crystal	case	theory	¹³C hyperfine tensor eigenvalue with the smallest absolute value [MHz]	intermediate-magnitude principal value of the ¹³C hyperfine tensor [MHz]	largest-magnitude principal value of the ¹³C hyperfine tensor [MHz]	core-polarization contribution to the ¹³C isotropic hyperfine coupling constant [MHz]
cubic diamond (C)	S–H complex (S(C)–H(i)), charge 0, spin 1/2, about Cs symmetry, nucleus: C with 4 C at 1.52 to 1.60 Å, 2.77 Å from the atom with the most spin	HSE06	17.0	17.6	21.0	-0.05